Calculations on Mo$_2$(PO$_4$)$_3$ (P1) with r2SCAN+U yield a ρ$_{calc}$ of 3.32 g cm⁻³. Calculations on C$_8$H$_{10}$N$_4$O$_5$ (P$\bar{1}$) with r2SCAN+rVV10 yield an elastic constant C$_{11}$ of 31.5 GPa, an elastic constant C$_{12}$ of 14.0 GPa, an elastic constant C$_{13}$ of 20.6 GPa, an elastic constant C$_{22}$ of 21.3 GPa, an elastic constant C$_{23}$ of 14.0 GPa and an elastic constant C$_{33}$ of 45.2 GPa.